Q: What does DFT (r2SCAN) give for C2GePV4 (P-6m2, #187)?
A: The electrons per atom (filled shells, C 2p) is 3.3, the band centre from the Fermi level (filled shells, C 2p) is -4.68 eV, the electrons per atom (filled shells, P 3p) is 3.6 and the band centre from the Fermi level (filled shells, P 3p) is -4.56 eV.

Q: What does DFT (r2SCAN) give for LuCu6O8Br (Fm-3m)?
A: The electrons per atom (filled shells, Br 4p) is 5.7, the band centre from the Fermi level (filled shells, Br 4p) is -2.39 eV, the electrons per atom (filled shells, O 2p) is 5.0 and the band centre from the Fermi level (filled shells, O 2p) is -4.14 eV.

Task: estimate the DFT (r2SCAN) result for Ti3Co4Ge2Si2 (Immm).
Answer: electrons per atom (filled shells, Ti 3d) 2.9, band centre from the Fermi level (filled shells, Ti 3d) -2.12 eV, electrons per atom (filled shells, Co 3d) 8.0, band centre from the Fermi level (filled shells, Co 3d) -2.13 eV, electrons per atom (filled shells, Ge 4s) 1.4 and band centre from the Fermi level (filled shells, Ge 4s) -9.42 eV

Q: What does r2SCAN+rVV10 give for RbKAs3 (Fmmm)?
A: The electrons per atom (filled shells, As 4p) is 3.7 and the band centre from the valence band top (filled shells, As 4p) is -3.01 eV.